Simulation summary

formula & space group & case & method & remark & E_surf [J/m^2] \\
\hline
rhombohedral ThNF & R-3m, no. 166 & (10-10) facet, 4.6 Å film & HSE06 & - & 1.52 \\
rhombohedral Li₂SrAg₂P₂ & R-3m, no. 166 & (10-11) facet, 7.4 Å film & PET-MAD-S 1.6 (machine-learned potential) & - & 1.05 \\
BaTa2O6 & P-31m & (11-20) surface, 10.7 Å film & MACE-MPA-0+D3(BJ) (machine-learned potential) & - & 0.95 \\
orthorhombic InGa₄PAs₄ & Imm2, no. 44 & (010) facet, 8.1 Å film & r2SCAN & - & 0.69 \\
orthorhombic Li₂SnO₃ & Cmc2₁, no. 36 & (100) facet, 10.1 Å film & PBEsol & - & 0.59 \\
cubic Cs₂MnBr₆ & Fm-3m, no. 225 & (111) facet, 12.2 Å film & r2SCAN & - & 0.09 \\
rhombohedral HgZn₄STe₄ & R3m, no. 160 & (11-20) facet, 4.3 Å film & LDA & doubtful: it includes the strain energy of another functional's geometry & 0.33 \\
orthorhombic BaMgF₄ & Cmcm, no. 63 & (010) facet, 21.6 Å film & r2SCAN & - & 0.34 \\
tetragonal AlSb & P4₂/mnm, no. 136 & (101) facet, 11.3 Å film & HSE06 & - & 0.56 \\
hexagonal Sr₂Cu₃Al₆ & P-62m, no. 189 & (10-10) facet, 13.4 Å film & rev-vdW-DF2 & doubtful: it includes the strain energy of another functional's geometry & 1.01 \\
orthorhombic Pb₂SnS₃ & Immm, no. 71 & (001) facet, 12.4 Å film & LDA & doubtful: it includes the strain energy of another functional's geometry & 0.47 \\
monoclinic Co₂PtNi₈ & C2/m, no. 12 & (100) facet, 6.1 Å film & EAM (force field) & - & 2.23 \\
ZnInF6 & R-3 & (11-20) surface, 5.3 Å film & r2SCAN & - & 0.51 \\
monoclinic MgCd₃SSe₃ & Cm, no. 8 & (010) facet, 10.6 Å film & HSEsol & doubtful: it includes the strain energy of another functional's geometry & 0.38 \\
orthorhombic Mg₃S₂Se & Immm, no. 71 & (100) facet, 7.4 Å film & HSE06 & - & 0.82 \\
monoclinic Ti₄Mo₃ & Cm, no. 8 & (010) facet, 6.3 Å film & r2SCAN & - & 2.56 \\
orthorhombic MnCo₂Ga₈ & Cmmm, no. 65 & (110) facet, 12.8 Å film & r2SCAN & doubtful: it includes the strain energy of another functional's geometry & 1.26 \\
hexagonal Sc₂RhGa₃ & P6₃/mmc, no. 194 & (10-10) facet, 4.5 Å film & HSE12s & doubtful: it includes the strain energy of another functional's geometry & 1.39 \\
tetragonal Hf₂Ti₄In₂C & I4/mmm, no. 139 & (101) facet, 19.6 Å film & PBEsol & doubtful: the cells may differ in a second way, such as a distortion that only some of them made, so their differences needn't come from the stated change & 1.77 \\
tetragonal RhNi₃Al₄ & P4/mmm, no. 123 & (110) facet, 10.2 Å film & HSE06 & doubtful: it includes the strain energy of another functional's geometry & 1.83 \\
tetragonal PtPd₈ & I4/mmm, no. 139 & (001) facet, 7.8 Å film & PBEsol & - & 1.95 \\
orthorhombic NaIn₂I₃ & Immm, no. 71 & (001) facet, 21.5 Å film & PBEsol & - & 0.15 \\
rhombohedral Ru & R-3m, no. 166 & (11-20) facet, 6.7 Å film & MACE-MPA-0 (machine-learned potential) & - & 3.03 \\
tetragonal CaMgIn & P4/nmm, no. 129 & (100) facet, 17.8 Å film & BEEF-vdW & - & 0.74 \\